Computed values

| compound | space group | functional | p-type pinning energy E_pin(p) − E_VBM [eV] | n-type doping limit below the CBM [eV] |
|---|---|---|---|---|
| Zr2ON2 | P1 | r2SCAN with HSE06 band edges | 2.21 | 0.38 |